Simulation summary

crystal	symmetry	theory	theoretical energy band gap [eV]	experimental value
Sr2Sb2S5	P21/c	r2SCAN+rVV10	2.21	-
Ce1 Fe2 Ge1 N1	Cmcm	HSE06	0.00	-
Bi2 Sr1 Zn2	I4/mmm	HSE06	0.00	-
sillenite Bi₁₂GeO₂₀	-	HSE06	3.62	optical gap 3.0 eV (absorption edge, approximate)
alpha-ruthenium(III) iodide	R3̄	HSE06	0.89	-
Bi1 Cr1 O6 W1	P4₂nm	HSE06	2.91	-
Nb2 Ta1 W1	P4/mmm	r2SCAN	0.00	-
Au1 Br3 Ce4 N4	Amm2	HSE06	2.10	-
RbBrO₄ (rubidium perbromate)	Pnma	HSE06	5.72	-
Ag3 Bi1 Te4	C2/m	HSE06	0.00	-
CeAmV2O8	I-4m2	r2SCAN+U	0.00	-
Cu1 P1 Rb2	Cmcm	HSE06	1.88	-